We ran DFT (r2SCAN) on a H interstitial next to an Al-on-Si substitution in ZrSiO4 in I4_1/amd (charge 0, C1 symmetry, local vibrational mode: the 4th highest of 4, mostly of atoms other than the defect's H, in a phonon gap) (remark: may lie within the host's longitudinal optical band) and found that its squared amplitude of the normalised mass-weighted eigenvector on one O atom at a distance of 0.98 Å from the defect H is 0.57, its kinetic energy fraction of the mode localized on an Al atom near the defect is 0.22 and its KE(defect H)/KE(mode) is 0.06.